Within DFT (LDA), a two-dimensional (2D) nanosheet of Ti3Se2 [I4/mmm] (1-layer slab) is found to have a cleavage energy of 0.33 J/m2.
Within r2SCAN+D4, a two-dimensional (2D) nanosheet of AsP [P2_1/m] (2L) is found to have a cleavage energy of 0.25 J/m2.
A two-dimensional (2D) nanosheet of CdSn7O8 [Pmm2] (1-layer slab) was studied in DFT (LDA), where its cleavage energy equals 0.58 J/m2.
A two-dimensional (2D) nanosheet of Pb2HgO2Cl2 [C2/m] (2L) was studied in r2SCAN+rVV10, where its cleavage energy equals 0.47 J/m2.
A sheet of Bi2Sb4STe8 [Cm] (1 layer) was studied in HSE06+D3, where its cleavage energy equals 0.24 J/m2.
Within SevenNet-0+D3(BJ) (machine-learned potential), a sheet of Hf2SnSSe5 [Cm] (2 layers) is found to have a cleavage energy of 0.38 J/m2.
Within rVV10, a two-dimensional (2D) nanosheet of Nb2WS6 [C2/m] (2L) is found to have a cleavage energy of 0.49 J/m2.
A sheet of PdTa2Te6 [C2/m] (2 layers) was studied in r2SCAN+rVV10, where its cleavage energy equals 0.38 J/m2.